Calculated properties

PET-OMat-S (machine-learned potential) predicts that Sn<sub>6</sub>SiC (P3m1, #156) has a lowest Γ-point phonon frequency excluding acoustic modes (imaginary reported as negative) of 22.09 cm-1.

SOGGA11 predicts that CrAs<sub>2</sub> (chromium diarsenide) (P6<sub>3</sub>/mmc, #194) has a lowest Γ-point phonon frequency excluding acoustic modes (imaginary reported as negative) of 60.74 cm-1.

DFT (PBEsol) predicts that LaAgAs (P6<sub>3</sub>/mmc, #194) has a lowest Γ-point phonon frequency excluding acoustic modes (imaginary reported as negative) of 54.60 cm-1.

Stillinger-Weber (force field) gives ZnHg3S3Te (Pmn21) a lowest Γ-point phonon frequency excluding acoustic modes (imaginary reported as negative) of 48.06 cm-1.

HSE06 hybrid DFT gives WMoPt4 (P4/mmm) (+0.8% uniaxial strain along [001]) a lowest Γ-point phonon frequency excluding acoustic modes (imaginary reported as negative) of 46.15 cm-1.

SOGGA gives vanadium aluminum carbide MAX phase (P6<sub>3</sub>/mmc, #194) a lowest Γ-point phonon frequency excluding acoustic modes (imaginary reported as negative) of 112.0 cm-1.

DFT-LDA gives β-nickel monoaluminide (sheared by +1.5% between the [110] and [001] axes) a lowest Γ-point phonon frequency excluding acoustic modes (imaginary reported as negative) of 301.0 cm-1.

SevenNet-0 (machine-learned potential) gives MoIrCuAl<sub>3</sub> (P2/m, #10) a lowest Γ-point phonon frequency excluding acoustic modes (imaginary reported as negative) of 76.13 cm-1.